Relaxed structures from a DFT study of interstitial In near the interface of amorphous Al2O3 on amorphous InGa3Zn2O8

They can include metastable forms and reference structures, such as a clean host or a free molecule. Learned potentials proposed many of the starting structures, and made any amorphous part.

A periodic cell (Al52Ga30In11O158Zn20, charge +3), relaxed in r2SCAN:
271
Lattice="11 0 0 0 11 0 0 0 25.3497" pbc="T T T"
O 7.856 9.357 0.196
Ga 8.312 3.902 0.274
O 0.27 9.896 0.283
In 2.521 3.89 0.408
Zn 7.517 0.29 0.63
O 5.579 7.175 0.645
Zn 3.599 0.674 0.673
Ga 5.539 5.231 0.926
Ga 9.572 9.084 0.92
Ga 3.418 7.322 1.003
O 8.924 5.474 1.121
O 5.833 3.199 1.178
O 3.68 5.449 1.167
In 10.966 6.187 1.24
O 1.502 7.718 1.203
O 8.983 2.83 1.627
O 2.997 2.291 1.662
Zn 10.935 2.867 1.708
O 3.266 10.113 1.727
O 0.368 0.985 1.769
Zn 1.423 9.69 1.905
O 6.269 0.358 2.145
O 8.973 10.549 2.104
O 0.755 4.482 2.335
O 9.855 7.783 2.326
Ga 6.048 2.096 2.591
O 6.025 5.524 2.761
Zn 8.287 6.401 2.751
O 3.941 7.826 2.756
Ga 10.264 0.374 3.137
O 7.252 8.011 3.07
Zn 8.695 3.687 3.289
Ga 5.625 7.294 3.309
Ga 2.814 2.018 3.44
Ga 3.843 9.903 3.433
In 7.283 10.027 3.428
O 0.35 9.827 3.602
O 4.646 2.559 3.828
Zn 4.763 4.583 3.826
O 0.961 6.74 3.9
O 7.26 2.463 3.951
Ga 10.696 8.065 3.956
O 2.846 0.365 4.148
Ga 1.267 4.846 4.067
O 10.005 1.879 4.248
O 8.752 5.26 4.312
Zn 2.813 7.156 4.282
O 5.414 9.822 4.376
O 1.75 2.974 4.56
O 3.13 5.226 4.678
O 8.663 10.708 4.888
O 2.942 8.929 5.019
O 5.168 7.258 5.139
Zn 1.574 10.335 5.105
Ga 8.335 1.551 5.205
Ga 5.54 2.497 5.497
O 5.94 4.306 5.57
O 10.05 7.993 5.66
Zn 10.754 2.918 5.773
O 0.547 4.727 5.832
Ga 4.617 8.897 5.915
O 6.692 1.217 6.141
In 7.858 5.002 6.215
Zn 4.831 5.836 6.323
O 8.8 2.905 6.502
In 2.478 3.867 6.48
Zn 10.736 6.319 6.585
In 9.161 9.607 6.637
O 4.1 2.477 6.694
O 0.525 10.277 6.69
O 4.572 10.466 6.983
O 7.122 9.194 7.114
Ga 6.353 10.844 7.337
O 0.964 2.459 7.366
O 9.195 5.785 7.577
O 6.338 6.024 7.599
O 1.233 7.042 7.622
Zn 1.534 0.596 7.681
O 3.682 5.106 7.736
O 4.21 8.066 7.723
Ga 0.818 8.767 7.806
O 8.82 0.277 7.999
Ga 4.48 1.92 8.388
In 8.026 2.228 8.462
Zn 2.924 6.759 8.554
In 6.219 7.873 8.564
O 10.085 8.937 8.586
Ga 3.886 9.797 8.648
O 6.135 1.148 8.711
O 3.151 0.769 8.835
Ga 5.437 4.86 8.888
O 2.056 9.523 8.884
O 7.098 4 9.046
Ga 0.281 2.693 9.083
Zn 8.746 5.084 9.272
O 0.257 0.846 9.562
O 9.63 3.24 9.608
O 4.51 3.296 9.635
O 5.513 9.646 9.599
Ga 9.617 10.893 9.662
O 1.541 3.826 9.814
O 4.971 6.34 9.968
O 7.756 7.487 9.963
Ga 9.518 7.971 10.057
Zn 1.919 0.082 10.288
Zn 6.354 0.186 10.52
O 8.265 0.974 10.516
O 2.305 6.883 10.641
Ga 3.066 3.204 10.716
O 10.088 6.293 10.653
In 0.968 5.324 11.148
O 9.819 9.551 11.054
O 3.021 9.852 11.239
O 2.532 1.653 11.498
Zn 6.872 7.013 11.529
Ga 4.09 6.184 11.612
In 9.096 2.501 11.763
Ga 2.286 8.354 11.846
O 3.122 4.58 11.993
O 5.481 0.716 12.145
O 7.967 4.382 12.076
O 10.682 3.829 12.258
Zn 3.801 0.017 12.546
O 5.719 5.917 12.495
O 10.613 0.837 12.562
In 9.37 5.787 12.638
Ga 10.47 9.955 12.753
Ga 1.303 1.471 12.875
O 3.597 7.527 12.869
O 8.165 7.614 12.964
O 0.761 8.565 12.97
Al 6.674 4.643 13.242
O 0.558 5.909 13.217
O 5.622 3.277 13.458
O 2.135 0 13.59
Ga 6.307 1.455 13.603
O 8.156 1.793 13.566
Zn 3.795 3.873 13.713
O 1.537 2.928 13.9
Al 0.267 4.221 13.982
Ga 7.223 8.634 14.239
Al 0.753 7.317 14.295
O 6.706 10.364 14.332
O 9.656 10.088 14.406
O 9.658 4.766 14.626
O 7.263 5.509 14.742
Al 3.845 7.535 14.671
Ga 9.304 0.951 14.764
O 4.187 5.697 14.935
O 5.75 7.667 15.107
O 3.487 9.274 15.125
O 2.155 6.914 15.202
O 10.289 7.386 15.247
Al 2.152 10.466 15.272
O 5.575 1.443 15.353
O 10.516 2.226 15.534
Al 8.853 6.259 15.506
O 3.288 3.473 15.595
O 0.932 4.413 15.733
Al 5.769 5.843 15.732
Al 1.572 2.639 15.792
Al 2.611 5.254 15.858
O 8.159 8.21 15.917
Al 6.504 0.089 16.043
O 2.232 1.038 16.035
Al 9.921 9.047 15.963
O 0.691 9.646 15.969
O 8.299 0.342 16.229
Al 4.784 2.76 16.279
Al 9.795 3.722 16.359
O 5.764 4.187 16.573
O 8.169 2.989 16.833
Al 4.087 9.254 16.826
O 5.739 9.725 16.784
Al 6.574 8.15 16.897
O 8.995 5.286 16.973
O 4.138 7.561 17.138
O 6.692 6.362 17.236
Al 7.329 4.49 17.358
O 2.855 10.218 17.488
Al 8.127 1.44 17.622
O 2.626 5.337 17.608
O 4.224 2.029 17.736
Al 1.121 9.64 17.736
O 1.558 2.645 17.753
Al 2.681 1.053 17.922
O 6.522 0.913 17.96
O 10.192 9.181 18.016
O 10.355 3.513 18.144
Al 2.893 6.981 18.224
O 1.432 7.991 18.245
Al 1.312 4.381 18.405
O 0.943 0.253 18.539
O 9.463 0.973 18.626
Al 0.018 1.897 18.61
O 0.206 5.744 18.572
O 6.999 8.451 18.579
Al 9.552 5.069 18.968
Al 7.341 6.749 19.041
Al 10.82 7.428 19.003
O 7.598 4.76 19.099
Al 5.209 1.526 19.154
O 9.088 6.86 19.164
Al 9.535 10.321 19.335
O 4.67 9.21 19.581
O 3.385 0.865 19.661
Al 6.403 9.717 19.723
O 3.468 6.743 19.846
O 1.953 4.244 20.113
O 5.994 6.36 20.134
O 6.069 2.81 20.159
O 8.065 10.185 20.226
O 0.585 1.91 20.274
O 5.778 0.35 20.433
Al 1.102 0.144 20.457
Al 6.192 4.599 20.556
Al 4.891 7.723 20.635
O 2.144 9.683 20.562
Al 3.816 10.401 20.631
O 9.906 4.683 20.671
O 0.274 7.447 20.714
O 10.55 10.309 20.743
Al 3.009 5.451 20.916
Al 1.408 3.011 21.295
O 6.383 8.689 21.32
O 4.442 4.528 21.392
Al 6.691 1.645 21.515
Al 0.139 5.789 21.592
Al 1.794 8.134 21.564
O 8.365 2.345 21.937
O 3.666 8.213 21.901
Al 7.739 9.632 21.909
O 7.273 4.852 22.018
O 1.882 6.233 22.014
Al 8.944 4.195 22.095
O 1.107 0.394 22.249
O 2.773 2.424 22.283
O 0.502 3.969 22.421
O 3.999 10.916 22.427
Al 10.721 10.203 22.586
O 7.06 0.106 22.715
Al 4.234 3.331 22.672
O 9.197 9.068 22.727
O 5.714 2.398 22.832
O 9.839 5.956 22.819
Al 2.575 0.788 23.037
O 0.894 8.836 23.047
O 5.084 6.397 23.298
Al 6.651 5.763 23.409
Al 9.329 7.46 23.544
Al 4.262 7.887 23.5
Al 5.435 10.801 23.496
Al 8.786 1.741 23.564
O 10.08 0.55 23.889
O 9.33 3.584 23.931
O 7.637 7.134 23.969
O 5.482 9.116 24.048
Al 0.098 3.967 24.095
O 4.133 3.482 24.427
O 2.947 8.009 24.649
O 2.165 0.529 24.692
Al 5.769 2.562 24.75
O 6.708 4.601 24.797
Al 1.119 8.395 24.792
O 5.177 0.833 24.901
O 7.582 1.923 24.863
O 0.962 5.179 25.003
O 10.332 7.698 24.988
Al 6.648 8.193 25.03
O 0.599 2.608 25.107
Al 0.47 0.751 25.251

A periodic cell (Al52Ga30In11O158Zn20, charge +3), relaxed in HSE06:
271
Lattice="11 0 0 0 11 0 0 0 25.3497" pbc="T T T"
Ga 8.327 3.948 0.237
O 7.84 9.376 0.2
O 0.276 9.925 0.276
In 2.525 3.908 0.402
Zn 7.352 0.276 0.54
O 5.58 7.213 0.624
Zn 3.579 0.705 0.661
Ga 5.535 5.259 0.912
Ga 3.451 7.357 0.94
Ga 9.573 9.115 0.913
O 3.683 5.484 1.098
O 8.958 5.516 1.065
O 1.528 7.741 1.148
O 5.825 3.208 1.173
In 10.991 6.214 1.197
O 9.002 2.877 1.58
O 0.368 1.022 1.739
O 2.992 2.321 1.677
Zn 10.953 2.908 1.665
O 3.287 10.156 1.753
Zn 1.449 9.696 1.882
O 6.313 0.374 2.183
O 9.024 10.517 2.155
O 0.764 4.52 2.34
O 9.912 7.802 2.313
Ga 6.086 2.116 2.59
O 6.009 5.54 2.739
Zn 8.33 6.435 2.7
O 3.961 7.837 2.724
O 7.274 8.021 3.04
Ga 10.324 0.386 3.122
Zn 8.724 3.663 3.263
Ga 5.646 7.316 3.276
In 7.344 10.026 3.434
Ga 2.854 2.017 3.456
Ga 3.88 9.927 3.451
O 0.424 9.859 3.626
O 4.688 2.563 3.841
Zn 4.802 4.593 3.858
O 0.987 6.756 3.927
Ga 10.741 8.103 3.947
O 7.297 2.461 3.959
Ga 1.3 4.855 4.074
O 2.895 0.374 4.189
O 8.769 5.262 4.234
Zn 2.844 7.158 4.238
O 10.048 1.854 4.272
O 5.464 9.789 4.365
O 1.798 2.986 4.572
O 3.165 5.236 4.694
O 3.01 8.913 5.023
O 8.662 10.685 4.962
O 5.237 7.238 5.128
Ga 8.373 1.53 5.204
Zn 1.641 10.31 5.175
Ga 5.572 2.481 5.512
O 5.968 4.295 5.592
O 10.122 8.062 5.659
Zn 10.785 2.935 5.834
O 0.612 4.738 5.847
Ga 4.676 8.849 5.901
O 6.72 1.196 6.145
In 7.902 4.981 6.103
Zn 4.902 5.869 6.374
O 8.821 2.898 6.484
In 2.526 3.851 6.485
Zn 10.841 6.391 6.564
O 4.152 2.462 6.734
In 9.281 9.633 6.711
O 0.723 10.261 6.849
O 4.659 10.359 7.01
O 7.276 9.182 7.268
Ga 6.425 10.797 7.323
O 9.242 5.773 7.404
O 1.028 2.517 7.461
O 6.403 5.98 7.659
O 1.266 7.101 7.705
O 3.736 5.089 7.766
O 4.326 7.967 7.799
Zn 1.525 0.655 7.903
O 9.019 0.318 8.035
Ga 0.939 8.821 8.047
Ga 4.535 1.83 8.404
In 8.108 2.194 8.455
Zn 2.939 6.737 8.593
O 6.206 1.08 8.701
In 6.388 7.807 8.681
O 10.174 9.004 8.722
Ga 3.999 9.68 8.678
Ga 5.429 4.729 8.838
O 3.262 0.638 8.872
O 7.118 3.922 9.074
Zn 8.68 5.155 9.064
Ga 0.374 2.779 9.203
O 2.217 9.402 9.207
O 4.517 3.191 9.644
O 9.67 3.322 9.563
O 0.384 0.913 9.698
O 5.611 9.556 9.655
Ga 9.754 10.934 9.75
O 1.636 3.923 9.912
O 8.019 7.114 9.967
O 5.242 6.018 10.162
Ga 9.638 8.025 10.203
Zn 2.367 0.049 10.546
Zn 6.392 0.174 10.539
O 8.313 1.021 10.491
O 2.57 6.94 10.735
Ga 3.136 3.224 10.814
O 10.469 6.501 10.791
Zn 6.927 5.931 11.218
O 9.896 9.628 11.202
In 1.207 5.408 11.312
O 2.419 1.727 11.554
In 9.137 2.583 11.645
Ga 4.231 6.414 11.73
O 3.268 9.795 11.674
O 3.334 4.636 12.038
O 5.455 0.74 12.119
O 7.968 4.527 12.134
Ga 2.324 8.348 12.104
O 10.681 3.927 12.171
O 5.914 7.067 12.372
In 9.532 5.887 12.54
O 10.279 1.074 12.73
Ga 1.125 1.477 12.828
Ga 10.654 10.005 12.95
O 0.69 8.358 13.018
Zn 4.53 10.161 13.083
O 3.411 7.304 13.168
Ga 6.11 1.785 13.402
O 0.58 5.798 13.398
O 1.329 10.807 13.53
O 7.991 2.178 13.625
O 5.828 3.582 13.566
O 8.461 7.227 13.641
Ga 6.751 7.99 13.718
Zn 4 4.157 13.794
O 1.353 2.851 13.927
Al 7.596 4.042 13.878
O 6.366 9.819 13.908
Al 0.145 4.129 13.979
Al 0.745 7.244 14.436
O 9.423 4.342 14.511
O 9.627 10.121 14.486
Ga 9.288 0.998 14.661
O 3.437 9.409 14.714
O 7.235 5.39 14.976
Al 3.74 7.608 15.018
O 5.437 1.304 15.108
O 4.093 5.68 15.1
O 5.698 7.525 15.217
Al 2.043 10.405 15.159
O 2.079 6.895 15.445
O 10.343 7.298 15.437
Al 6.335 10.764 15.434
O 3.222 3.411 15.521
Al 8.715 6.487 15.481
O 10.439 2.098 15.692
O 0.791 4.344 15.749
Al 1.467 2.558 15.752
Al 5.696 5.732 15.813
O 7.925 0.401 15.92
O 2.207 0.981 15.907
Al 2.492 5.159 15.878
Al 9.885 8.978 15.97
O 0.682 9.546 15.967
O 8.202 8.192 16.079
Al 4.712 2.647 16.187
Al 9.732 3.67 16.383
O 5.697 4.058 16.612
O 5.669 9.722 16.643
Al 6.596 8.157 16.795
O 8.085 2.913 16.897
O 8.955 5.263 16.898
O 3.951 7.7 17.059
Al 7.301 4.47 17.339
O 6.575 6.337 17.3
O 2.828 10.214 17.419
Al 7.933 1.258 17.491
O 4.287 1.85 17.649
O 2.556 5.256 17.616
Al 4.261 9.328 17.608
O 1.536 2.586 17.689
Al 1.103 9.613 17.701
Al 2.647 1.018 17.847
O 10.186 9.16 18.037
O 10.355 3.52 18.149
Al 2.768 6.929 18.133
O 1.394 8 18.295
O 6.554 0.612 18.361
O 9.414 0.881 18.386
Al 1.196 4.336 18.387
O 0.919 0.228 18.499
Al 10.954 1.846 18.504
O 6.861 8.498 18.527
O 0.16 5.763 18.581
Al 9.493 5.1 18.936
Al 7.28 6.792 18.99
Al 10.754 7.458 18.98
O 7.565 4.757 19.087
O 9.02 6.885 19.121
Al 5.145 1.519 19.211
Al 9.543 10.337 19.29
O 4.627 9.354 19.378
Al 6.45 9.984 19.542
O 3.329 0.899 19.637
O 3.504 6.772 19.72
O 1.928 4.251 20.068
O 0.537 1.929 20.187
O 6.023 2.815 20.167
O 6.003 6.393 20.152
O 8.079 10.257 20.209
Al 1.099 0.182 20.409
Al 6.194 4.62 20.533
Al 4.918 7.785 20.524
O 5.607 0.369 20.587
O 9.864 4.724 20.649
O 2.16 9.737 20.557
O 0.205 7.499 20.699
O 10.548 10.347 20.703
Al 3.825 10.483 20.687
Al 3.007 5.484 20.813
Al 1.366 3.022 21.236
O 6.296 8.822 21.175
O 4.42 4.561 21.363
Al 6.655 1.68 21.538
Al 0.114 5.826 21.537
Al 1.759 8.178 21.503
O 3.696 8.267 21.789
Al 7.681 9.665 21.845
O 8.334 2.374 21.932
O 1.881 6.29 21.9
O 7.252 4.865 22.015
Al 8.929 4.224 22.077
O 1.067 0.459 22.208
O 2.74 2.462 22.247
O 0.488 4 22.373
Al 10.69 10.241 22.538
O 3.926 10.938 22.491
Al 4.201 3.367 22.649
O 7.046 0.135 22.706
O 9.15 9.1 22.672
O 5.672 2.417 22.842
O 9.846 5.989 22.802
Al 2.514 0.846 23.029
O 0.875 8.883 23.006
O 5.074 6.439 23.292
Al 6.632 5.79 23.393
Al 4.258 7.938 23.414
Al 8.773 1.768 23.55
Al 9.325 7.501 23.504
Al 5.414 10.841 23.473
O 10.063 0.572 23.869
O 9.328 3.613 23.903
O 7.631 7.162 23.929
O 5.493 9.143 23.989
Al 0.101 3.994 24.051
O 4.107 3.476 24.413
O 2.955 8.064 24.586
O 2.144 0.571 24.685
Al 5.759 2.588 24.744
O 7.57 1.959 24.84
O 6.697 4.639 24.796
Al 1.117 8.443 24.752
O 5.218 0.827 24.93
O 0.972 5.181 24.984
O 10.328 7.748 24.953
Al 6.641 8.215 24.988
O 0.589 2.634 25.071
Al 0.448 0.777 25.233

A periodic cell (Al52Ga30In11O158Zn20, charge +2, net moment 1 μB), relaxed in HSE06:
271
Lattice="11 0 0 0 11 0 0 0 25.3497" pbc="T T T"
O 7.868 9.347 0.2
Ga 8.322 3.921 0.274
O 0.279 9.899 0.278
In 2.53 3.888 0.401
Zn 7.53 0.278 0.619
O 5.583 7.175 0.621
Zn 3.602 0.675 0.679
Ga 5.539 5.232 0.911
Ga 9.585 9.071 0.92
Ga 3.433 7.321 0.979
O 3.686 5.452 1.125
O 8.954 5.479 1.107
O 5.848 3.187 1.177
In 10.986 6.182 1.234
O 1.514 7.714 1.181
O 8.991 2.843 1.614
O 3.007 2.303 1.659
Zn 10.94 2.872 1.689
O 3.291 10.11 1.729
O 0.375 0.99 1.751
Zn 1.45 9.687 1.884
O 6.303 0.339 2.141
O 9 10.53 2.106
O 0.761 4.48 2.329
O 9.884 7.772 2.318
Ga 6.078 2.074 2.582
O 6.027 5.516 2.731
O 3.964 7.818 2.722
Zn 8.315 6.387 2.757
O 7.266 8.002 3.027
Ga 10.296 0.36 3.119
Zn 8.698 3.637 3.307
Ga 5.643 7.285 3.274
Ga 2.855 2.007 3.435
Ga 3.877 9.887 3.429
In 7.313 10.004 3.417
O 0.382 9.821 3.581
O 4.685 2.529 3.822
Zn 4.812 4.555 3.834
O 7.285 2.399 3.949
O 1.006 6.731 3.865
Ga 10.745 8.053 3.934
O 2.886 0.354 4.128
Ga 1.304 4.834 4.051
O 10.024 1.833 4.249
O 8.726 5.223 4.3
Zn 2.858 7.133 4.264
O 5.452 9.787 4.356
O 1.787 2.959 4.541
O 3.159 5.2 4.639
O 8.661 10.657 4.902
O 2.993 8.915 4.984
O 5.18 7.228 5.093
Zn 1.62 10.309 5.082
Ga 8.358 1.496 5.213
Ga 5.558 2.451 5.505
O 5.963 4.259 5.555
O 10.075 7.965 5.611
Zn 10.755 2.912 5.788
O 0.574 4.704 5.795
Ga 4.658 8.863 5.903
O 6.715 1.184 6.157
In 7.862 4.952 6.209
Zn 4.864 5.823 6.306
O 8.82 2.851 6.486
In 2.501 3.826 6.45
Zn 10.785 6.305 6.583
In 9.168 9.529 6.63
O 4.121 2.426 6.691
O 0.618 10.24 6.681
O 4.607 10.431 6.97
O 7.141 9.145 7.142
Ga 6.381 10.796 7.345
O 0.996 2.464 7.359
O 9.22 5.733 7.509
O 1.343 7.014 7.539
O 6.355 6.002 7.578
Zn 1.54 0.592 7.686
O 3.707 5.04 7.672
O 4.268 8.036 7.674
Ga 0.9 8.725 7.784
O 8.856 0.212 7.985
Ga 4.501 1.866 8.387
O 10.132 8.791 8.443
In 8.041 2.155 8.451
Zn 3.003 6.712 8.556
In 6.238 7.812 8.604
Ga 3.917 9.751 8.624
O 6.15 1.081 8.722
O 3.175 0.709 8.821
Ga 5.434 4.808 8.844
O 7.097 3.94 8.899
O 2.112 9.436 8.918
Ga 0.314 2.671 9.087
Zn 8.765 5.005 9.195
O 0.303 0.805 9.485
O 4.516 3.246 9.619
O 9.636 3.162 9.551
O 5.513 9.584 9.616
Ga 9.651 10.88 9.649
O 1.584 3.763 9.848
O 4.836 6.282 9.854
Ga 9.55 7.863 9.914
O 7.791 7.354 9.958
Zn 1.951 0.045 10.289
O 10.205 6.182 10.419
O 8.278 0.901 10.498
Zn 6.338 0.138 10.573
O 2.316 6.881 10.676
Ga 3.116 3.157 10.761
O 9.892 9.458 10.889
In 1.045 5.298 11.134
O 2.994 9.842 11.316
O 2.54 1.621 11.536
Ga 4.143 6.206 11.586
Zn 7.032 7.322 11.735
In 9.105 2.366 11.786
Ga 2.259 8.336 11.886
O 7.926 4.159 11.981
O 3.196 4.569 11.994
O 5.468 0.751 12.173
O 10.659 3.791 12.193
O 10.636 0.734 12.339
In 9.36 5.609 12.341
O 5.834 5.977 12.352
Zn 3.797 0.01 12.604
Ga 10.293 9.876 12.654
O 7.938 8.52 12.819
Ga 1.27 1.363 12.873
O 3.6 7.512 12.884
O 0.674 8.516 12.941
Al 6.698 4.655 13.133
O 0.618 5.793 13.198
O 5.649 3.317 13.441
O 8.169 1.748 13.601
Ga 6.282 1.466 13.686
Zn 3.879 3.967 13.749
O 2.12 10.965 13.667
O 1.383 2.801 13.942
Al 0.243 4.163 13.939
Al 0.676 7.233 14.213
Ga 7.061 8.953 14.307
O 9.682 10.203 14.362
O 6.462 10.635 14.476
O 9.635 4.502 14.631
O 7.256 5.572 14.65
Al 3.784 7.552 14.695
Ga 9.236 0.981 14.892
O 4.183 5.752 14.955
O 10.145 7.342 15.102
O 5.73 7.771 15.127
O 2.074 6.905 15.175
O 3.42 9.261 15.169
Al 8.911 6.007 15.3
Al 2.087 10.451 15.356
O 5.536 1.645 15.46
O 3.236 3.52 15.569
O 10.501 2.118 15.738
O 0.889 4.396 15.728
Al 5.791 5.967 15.717
Al 9.855 9.044 15.749
Al 1.51 2.62 15.809
Al 2.549 5.268 15.852
O 8.11 8.599 15.919
O 0.577 9.628 16.042
O 2.216 1.044 16.084
Al 6.37 0.258 16.202
O 8.199 0.407 16.301
Al 4.724 2.907 16.363
Al 9.801 3.684 16.398
O 5.749 4.322 16.597
O 8.147 3.022 16.904
O 8.996 5.298 16.909
Al 6.646 8.289 16.915
Al 4.04 9.236 16.858
O 5.664 9.796 16.866
O 4.082 7.541 17.133
O 6.757 6.482 17.2
Al 7.338 4.556 17.346
O 2.782 10.205 17.49
O 2.575 5.333 17.605
Al 8.102 1.481 17.697
O 4.171 2.131 17.806
O 1.525 2.66 17.777
Al 1.042 9.625 17.814
Al 2.65 1.065 17.941
O 6.472 0.99 18.017
O 10.343 3.547 18.193
Al 2.862 6.966 18.233
O 1.43 7.978 18.282
O 10.253 9.168 18.295
Al 1.267 4.393 18.422
O 0.927 0.276 18.586
Al 0.002 1.91 18.627
O 0.186 5.772 18.629
O 6.995 8.51 18.625
O 9.438 0.996 18.69
Al 9.539 5.098 19.002
Al 7.33 6.793 19.023
O 7.581 4.801 19.086
Al 10.789 7.477 19.051
Al 5.16 1.569 19.203
O 9.065 6.862 19.191
Al 9.528 10.354 19.43
O 4.658 9.233 19.614
O 3.388 0.855 19.669
O 3.477 6.745 19.846
Al 6.385 9.753 19.776
O 1.951 4.263 20.123
O 5.998 6.391 20.136
O 6.057 2.846 20.19
O 0.581 1.938 20.297
O 8.043 10.22 20.283
Al 1.071 0.177 20.498
O 5.776 0.392 20.466
Al 6.193 4.634 20.557
Al 4.883 7.737 20.639
O 2.1 9.703 20.589
O 9.888 4.693 20.701
Al 3.775 10.391 20.654
O 0.24 7.464 20.767
O 10.512 10.396 20.847
Al 3.003 5.468 20.92
Al 1.419 3.033 21.304
O 4.44 4.556 21.407
O 6.362 8.718 21.358
Al 6.69 1.667 21.526
Al 0.132 5.796 21.603
Al 1.768 8.147 21.581
O 3.649 8.236 21.898
Al 7.733 9.646 21.947
O 8.358 2.364 21.952
O 7.267 4.871 22.027
O 1.878 6.252 22.014
Al 8.933 4.209 22.116
O 1.116 0.429 22.289
O 2.787 2.446 22.289
O 0.516 3.99 22.427
O 3.993 10.925 22.439
Al 10.72 10.232 22.638
O 7.068 0.126 22.745
Al 4.248 3.351 22.676
O 5.716 2.407 22.847
O 9.842 5.953 22.847
O 9.19 9.079 22.762
Al 2.587 0.817 23.053
O 0.891 8.858 23.066
O 5.093 6.431 23.283
Al 6.648 5.781 23.414
Al 4.268 7.917 23.49
Al 5.437 10.819 23.493
Al 8.778 1.748 23.568
Al 9.335 7.466 23.552
O 10.073 0.564 23.912
O 9.333 3.587 23.936
O 7.641 7.142 23.968
Al 0.1 3.977 24.093
O 5.488 9.136 24.054
O 4.143 3.49 24.43
O 2.957 8.026 24.64
O 2.173 0.547 24.702
Al 5.774 2.559 24.755
O 6.714 4.618 24.802
Al 1.125 8.4 24.794
O 5.174 0.839 24.901
O 7.584 1.926 24.866
O 0.975 5.169 25.009
O 10.344 7.701 24.989
Al 6.652 8.199 25.023
O 0.606 2.615 25.096
Al 0.478 0.76 25.25
